DFT results

Within r2SCAN, monoclinic Al10In2AsP7Sb4 [Cm] is found to have a formation energy per atom of -0.43 eV per atom.
cubic CuCo7 [Fm-3m] was studied in r2SCAN, where its formation energy per atom equals 0.05 eV per atom.
Ta2W3 [I4/mmm] was studied in PET-OMat-S (machine-learned potential), where its formation energy per atom equals -0.11 eV per atom.
Within WC, monoclinic HgCd2C3N6 [C2/m] (remark: doubtful: it includes the strain energy of another functional's geometry) is found to have a formation energy per atom of 0.21 eV per atom.
Within rVV10, tetragonal Tl3Co2Mn [P4/mmm] (remark: doubtful: it includes the strain energy of another functional's geometry) is found to have a formation energy per atom of 0.65 eV per atom.
Within HSE06+D3(BJ), Ti3S4Se2 [P3m1] (remark: doubtful: it includes the strain energy of another functional's geometry) is found to have a formation energy per atom of -1.28 eV per atom.
tetragonal AlCd2AgTe4 [I-42m] was studied in LDA (remark: doubtful: it includes the strain energy of another functional's geometry), where its formation energy per atom equals -0.32 eV per atom.
Within r2SCAN, tetragonal AgLaSe [P4/nmm] is found to have a formation energy per atom of -1.04 eV per atom.
TaNbO5 [Pmc21] was studied in TPSS (remark: doubtful: it includes the strain energy of another functional's geometry), where its formation energy per atom equals -2.57 eV per atom.
trigonal TiSc2Sr3O9 [P-3m1] was studied in LDA (remark: doubtful: it includes the strain energy of another functional's geometry), where its formation energy per atom equals -3.31 eV per atom.
rhombohedral InCaCl3 [R3m] was studied in RPA@r2SCAN, where its formation energy per atom equals -2.00 eV per atom.
Within PET-OMat-S (machine-learned potential), Cd3Be2Te5 [Imm2] is found to have a formation energy per atom of -0.39 eV per atom.